DFT (LDA) run on Mn6SnGe (No. 123), +1% [100] uniaxial strain (remark: not the ground state) finished: calculated band-gap energy = 0.0 eV
HSE06@PBE run on SrHfSi3O9 (No. 188), at the lattice parameters of BaHfSi3O9 finished: calculated band-gap energy = 6.3 eV